Simulation summary

| Crystal | Space group | Case | Functional | Result |
|---|---|---|---|---|
| Zr3TiO8 | I-42m | - | r2SCAN+rVV10 | density ρ 5.66 g cm⁻³; ΔE vs. competing phases 18 meV/atom; E$_{coh}$ 7.48 eV atom⁻¹ |
| scheelite-type PbMoO$_{4}$ | - | (123) facet | DFT-r2SCAN | specific surface energy 0.33 J/m^2 |
| Nb$_{9}$O$_{21}$(AsO$_{4}$) | C2, No. 5 | - | DFT-r2SCAN | bulk modulus K 163 GPa |
| Zr4AsTe5 | C2/m | - | r2SCAN+rVV10 | density ρ 6.57 g cm⁻³; ΔE vs. competing phases 23 meV/atom; E$_{coh}$ 5.06 eV atom⁻¹; D(E$_{F}$) 0.37 per eV per atom |
| Rh$_{2}$WO$_{6}$ | P4$_{2}$/mnm, No. 136 | temperature: 300 | DFT-HSE06 | lattice thermal conductivity (LTC) along the highest-LTC direction, HSE06-BTE, 300 K 22.52 W/m-K; directionally averaged lattice thermal conductivity κ$_{L}$ of the isotopically pure crystal at 300 K from the HSE06 phonon BTE 20.56 W/m-K; relative weight of the four-phonon channel in the scattering of phonons that carry heat, from HSE06-based Boltzmann transport at 300 K 4.6 %; Λ$_{50}$ at 300 K (phonon BTE, HSE06) 72.1 nm; κ$_{lat}$ (a axis, 300 K, HSE06 BTE) 22.52 W/m-K; κ$_{L}$ along b at 300 K (BTE, HSE06) 22.52 W/m-K |
| ordered In$_{0.75}$Al$_{0.25}$P | I-42m, No. 121 | (110) facet | DFT-r2SCAN | specific surface energy 0.80 J/m^2 |
| Ba$_{2}$Hg | I4/mmm, No. 139 | - | vdW-DF3-opt2 | formation energy from the elements -0.43 eV atom⁻¹ |
| HfAu | P4/mmm | - | DFT-r2SCAN | total magnetic moment per atom 0.00 μB/atom |
| Cd$_{2}$ZnTe$_{3}$ | Imm2, No. 44 | temperature: 300, grain: 50, mass of: Cd, mass: 200.6 | Boltzmann equation in r2SCAN, with Cd's mass set to 200.6 | relative coherence contribution to the lattice thermal conductivity at 300 K (BTE, r2SCAN, one element's mass changed) 1.55 %; four-phonon scattering fraction for heat-carrying modes at 300 K from the Boltzmann transport equation with r2SCAN and an altered atomic mass for one element 18.4 %; Λ$_{50}$ at 300 K (phonon BTE, r2SCAN, mass of one element changed) 171.2 nm; BTE-calculated LTC along the a axis at 300 K using r2SCAN with one element assigned a different mass 3.99 W/m-K; r2SCAN lattice thermal conductivity κ$_{lat}$ in the b direction at 300 K from the Boltzmann transport equation with one element's mass altered 3.36 W/m-K; lattice thermal conductivity along the c axis at 300 K (BTE, r2SCAN, one element's mass modified) 3.57 W/m-K |
| Sc$_{3}$Se$_{2}$S$_{2}$ | C2/m, No. 12 | - | DFT-r2SCAN | room-temperature resistivity 32.8 μΩ cm |
| Ge$_{7}$Si$_{25}$ | P1, No. 1 | - | DFT-r2SCAN | cell volume per atom 20.7 Å³/atom |
| Nb$_{2}$NiSi$_{2}$ | C2/m, No. 12 | (311) facet, no spin | DFT-r2SCAN | specific surface energy 2.49 J/m^2 |